Compound	Symmetry	Theory	Remark	Formation energy [eV per atom]	measured
hexagonal NiSe	P6<sub>3</sub>/mmc	r2SCAN	-	-0.27	NiSe (phase not stated): formation enthalpy = -14.7 kcal/mol (precipitated)
Ni8In3Bi	P-6m2	PBE	-	0.02	-
TmMn<sub>6</sub>Sn<sub>4</sub>Ge<sub>2</sub>	P6/mmm	PBE	-	-0.21	-
Ni<sub>2</sub>GeSi<sub>2</sub>	I4/mmm	r2SCAN	doubtful: it includes the strain energy of another functional's geometry	-0.01	-
CdZnO<sub>2</sub>	P-6m2	PBE	-	-1.08	-
Fe4Ir2PtNi	C2/m	LAK	doubtful: it includes the strain energy of another functional's geometry	-0.18	-
SnZnO<sub>2</sub>	P4mm	PBEsol	doubtful: it includes the strain energy of another functional's geometry	-1.19	-
ZrGeO<sub>4</sub>	Pmmm	MACE-MPA-0 (machine-learned potential)	-	-2.52	-
Rb2Bi3	Fmmm	LDA	doubtful: it includes the strain energy of another functional's geometry	-0.27	-
HfO$_{6}$Pb$_{2}$Ru	I4/m	revTPSS	doubtful: it includes the strain energy of another functional's geometry	-1.80	-
SbGaS2Te	Imm2	LDA	doubtful: it includes the strain energy of another functional's geometry	-0.23	-
NbPtS<sub>2</sub>Se<sub>2</sub>	Imm2	PBEsol	-	-0.63	-